## monoclinic TaNbPt₁₀ [C2/m, #12]
WC results
remark: doubtful: it includes the strain energy of another functional's geometry
ΔH_mix relative to NbPt₅ (Cmmm) and TaPt₅ (Cmmm): 0.038 meV per atom

## hexagonal MoVP [P6̄2m, #189], constrained to the NbVP lattice
HISS results
DOS within ~0.2 eV of EF: 0.490 states/eV per atom

## tetragonal CaNiAuSi₂ [I4̄m2, #119]
MS2 results
remark: doubtful: it includes the strain energy of another functional's geometry
E_f: -0.40 eV atom⁻¹

## cubic NaCaAs [F4̄3m, #216]
DFT-r2SCAN results
orientation-averaged phonon thermal conductivity at 300 K: 7.595 W/m·K
κl,avg (300 K, no isotope scattering): 7.647 W/m·K

## tetragonal In₂SeCl₄ [I4/mmm, #139]
DFT-r2SCAN results
cell volume per atom: 31.1 Å3/atom

## cubic FrRbLuInI₆ [F4̄3m, #216]
DFT (LDA) results
one-third of the trace of the high-frequency dielectric tensor: 4.256
orientationally averaged refractive index in the long-wavelength limit: 2.063
signed birefringence (nε − nω): 0.000

## orthorhombic Ca₂Rh₂Hg [Immm, #71]
DFT-PBEsol results
theoretical band gap Eg: 0.00 eV

## WC-type ZrTe, +0.75% [112̄0] uniaxial strain
DFT-r2SCAN results
remark: without LO-TO splitting
top zone-centre optical mode: 203 cm⁻¹

## tetragonal Ti₂Cd [I4/mmm, #139]
SCAN results
E_f: -0.12 eV atom⁻¹

## hexagonal LuRh₃B₂ [P6/mmm, #191]
MS2 results
cell volume per atom: 12.8 Å3/atom

## Ca2Sb2O7 [P-1]
DFT-r2SCAN results
remark: doubtful
hole effective mass (harmonic mean over directions): 4.152 m_0

## tetragonal W₃Si₄ [I4/mmm, #139]
HISS results
DOS within ~0.2 eV of EF: 0.147 states/eV per atom